Within r²SCAN with half a core hole, the O atom (of those within 4 Å) whose 1s level changes most at an O vacancy (charge +2) in amorphous In-Zn oxide (In:Zn = 1:3) (remark: such values missed their lab check; a learned potential made the glass; some sites include a lasting rearrangement of the glass) is found to have a scatter (1σ) of the shift of the centroid of the O K-edge absorption (over 16 sites) of 0.23 eV, a shift of the centroid of the O K-edge absorption (relative to the same atom without the defect, mean over the 4 sites where it's bonded to 2 In and 2 Zn) of -0.08 eV, a shift of the centroid of the O K-edge absorption (relative to the same atom without the defect, mean over the 6 sites where it's bonded to 1 In and 3 Zn) of -0.07 eV and a shift of the centroid of the O K-edge absorption (relative to the same atom without the defect, mean over the 3 sites where it's bonded to 4 Zn) of -0.30 eV.